DFT results

| crystal | symmetry | functional | spectral reflectance R(λ) at 450 nm [%] | spectral reflectance R(λ) at 550 nm [%] | spectral reflectance R(λ) at 633 nm [%] | spectral reflectance R(λ) at 650 nm [%] |
|---|---|---|---|---|---|---|
| P$_2$ScY | R-3m | r2SCAN | 37 | 38 | 39 | 39 |
| Ge$_4$La$_3$Zn$_2$ | C2/m | r2SCAN | 42 | 47 | 51 | 52 |
| Ag$_2$IrMg$_2$ | I4/mmm | r2SCAN | 50 | 64 | 72 | 73 |
| AlCuGa$_2$Sr | I-4m2 | r2SCAN | 54 | 52 | 45 | 44 |
| Au$_6$Mg$_5$Y | P2/m | r2SCAN | 76 | 82 | 83 | 83 |
| Ga$_2$InSr | Pnma | r2SCAN | 58 | 58 | 57 | 56 |
| RhSiY | Pnma | r2SCAN | 44 | 47 | 42 | 42 |
| Au$_2$Ba$_8$NPd | Cmmm | r2SCAN | 32 | 42 | 49 | 50 |
| AgAl$_3$Sc$_2$ | P-6m2 | r2SCAN | 38 | 51 | 59 | 59 |
| PdPt2Ga2 | C2/m | r2SCAN | 52 | 56 | 61 | 62 |
| IrNb$_3$S$_6$ | P6$_3$22 | r2SCAN | 37 | 40 | 42 | 42 |
| HfPd$_4$Pt$_4$ | I4/mmm | r2SCAN | 55 | 58 | 61 | 61 |
| ZrPtAuIn | F-43m | r2SCAN | 44 | 47 | 51 | 52 |
| AlAu$_4$Mg$_3$ | P4/mmm | r2SCAN | 86 | 86 | 84 | 83 |
| GaMg$_6$Sn | P4/mmm | r2SCAN | 76 | 78 | 77 | 75 |
| AgAs$_2$Pr | Pnma | r2SCAN | 48 | 45 | 46 | 45 |